CaYSe2 (space group R-3m), +1.5% biaxial strain in the (0001) plane by DFT-r2SCAN => volume 25.2 Å³/atom